Calculated properties

| Crystal | Space group | Theory | Interband contribution to ε2 at 0.5 eV | Interband contribution to ε2 at 0.75 eV | Interband contribution to ε2 at 1 eV | Interband contribution to ε2 at 1.25 eV | Interband contribution to ε2 at 1.5 eV | Interband contribution to ε2 at 2 eV |
|---|---|---|---|---|---|---|---|---|
| CoPdP | P4/nmm, no. 129 | r²SCAN | 46 | 40 | 30 | 24 | 24 | 14 |